Computed values

Task: estimate the hybrid DFT (HSE06) result for the Si_2Ge≡Ge• dangling bond with added F, near the SiO2/relaxed Si0.5Ge0.5(001) interface (0.9 Å into the Si0.5Ge0.5 from interface 1) (remark: one site in one model; the site was built around H, so may be tight; a lower structure may be missing; not checked against measurements).
Answer: Eb (>0 bound) vs. interstitial F at 8.8 Å in Si0.5Ge0.5, EF = E_VBM(Si0.5Ge0.5) 1.74 eV, binding energy (positive if bound) relative to interstitial F 8.8 Å into the Si0.5Ge0.5, Fermi level at mid-gap of Si0.5Ge0.5 2.04 eV and F trapping energy relative to the F interstitial 8.8 Å into Si0.5Ge0.5 (positive = bound), EF = EC of Si0.5Ge0.5 1.16 eV